First-principles data

Q: What does TASK give for Y₂InGaC₂O₂ (space group P3m1) ((1+1) SL)?
A: The orientationally averaged effective hole mass (harmonic average) is 0.580 mₑ.

Task: estimate the SevenNet-0 (machine-learned potential) result for Cr₂FeAl (space group Immm).
Answer: enthalpy of formation -0.20 eV per atom

Task: estimate the PBEsol result for ordered Ga₀.₅Al₀.₅O (space group R3̄m).
Answer: N(E) within ~0.4 eV of EF 0.033 states/eV per atom

Q: What does MACE-MPA-0 (machine-learned potential) give for FePtCo2Pd8 (space group Pm)?
A: The bulk elastic modulus is 173 GPa.

Q: What does r2SCAN+rVV10 give for a sheet of Ge2SeTe?
A: The enthalpy of formation is 0.01 eV per atom.

Q: What does PET-OMat-S (machine-learned potential) give for Ti₂CuZn₃ (space group R3̄m)?
A: The mean atomic volume is 14.9 Å³ per atom.

Q: What does HSE06 give for K₂Rh₂SeS₃ (space group Cm)?
A: The unit cell dimension a is 15.51 angstrom, the length of lattice vector b is 3.684 angstrom, the c-axis lattice parameter is 6.380 angstrom, the calculated density is 4.587 g/cm³, the average nearest-neighbor distance ⟨dNN⟩ is 2.596 angstrom and the conventional unit-cell parameter β is 114.2 deg.

Task: estimate the RPA@r2SCAN result for YGaSi2 (space group P4/mmm).
Answer: enthalpy of formation -0.27 eV per atom

Task: estimate the LDA result for Co₂CuPtNi₂Si₆ (space group Pm) ((1+1) SL) (remark: doubtful: it includes the strain energy of another functional's geometry).
Answer: enthalpy of formation -0.39 eV per atom

Q: What does SCAN give for Ag₄SiGeS₂Te₄ (space group Cm) ((1+1) SL) (remark: doubtful: it includes the strain energy of another functional's geometry)?
A: The enthalpy of formation is -0.12 eV per atom.

Task: estimate the SevenNet-l3i5 (machine-learned potential) result for MoPdPt (space group Cmmm) ((1+1) SL).
Answer: mean atomic volume 15.4 Å³ per atom

Q: What does vdW-DF give for a two-dimensional structure of Ni₂AsSe₂ (parallel bilayer, Se-on-As stacking)?
A: The N(E) within ~0.2 eV of EF is 0.535 states/eV per atom.

Task: estimate the r2SCAN result for ordered Mo₀.₅W₀.₅Ge₂ (space group Cmme) ((2+2) SL).
Answer: average distance from Mo to its 10 nearest neighbors 2.710 angstrom

Task: estimate the r2SCAN result for Ir₂GaGe (space group Pmc2₁) ((1+1) SL).
Answer: enthalpy of formation -0.36 eV per atom

Q: What does LDA give for SrCaGe₂N₂ (space group P4mm) ((1+1) SL)?
A: The N(E) within ~0.4 eV of EF is 0.175 states/eV per atom.

Task: estimate the PBEsol result for a two-dimensional structure of Sb₂S₂Te (bilayer, parallel stacking, S over S).
Answer: ionization potential 5.67 eV